Calculated properties

perovskite-type Rh3LaB, P = 4 GPa by r²SCAN → bulk modulus 195 GPa
Ga2YN3 (space group No. 164) by LDA → bulk modulus 208 GPa
MoW2Se9 (space group No. 65) by PET-MAD-S 1.6 (machine-learned potential) → bulk modulus 65 GPa
CdCsIBr2 (space group No. 123) by PBE → bulk modulus 22 GPa
Zn2SrBaGe2 (space group No. 187) by MACE-MPA-0 (machine-learned potential) → bulk modulus 43 GPa
Au5Co3 (space group No. 99) by PET-OMat-S (machine-learned potential) → bulk modulus 142 GPa
Sn3S2Se4 (space group No. 156) by PET-OMAD-S+D3(BJ) (machine-learned potential) (remark: doubtful: it relaxed to a cell whose proportions differ from the given one's by over 8%) → bulk modulus 43 GPa
rutile NbO2 by PBEsol → bulk modulus 254 GPa; vs experiment: NbO2 (tetragonal, I41/a): bulk modulus 234.55 GPa (298 K, isothermal, Hill average from single-crystal constants, ultrasonic pulse)